DFT results

At the G0W0@r2SCAN level, CdZnGe2P4 in I-4 (gap: G0W0, wavelength: 589, thickness: 500) shows a one-shot GW gap E_g to which the spectrum is adjusted of 1.90 eV.